Simulation summary

r2SCAN meta-GGA predicts that Al₂Cr₁₂Se₂₄Zn₃ (I4̄m2, #119) has a normalized first moment of the occupied Se 4p projected density of states about the VBM of -2.90 eV.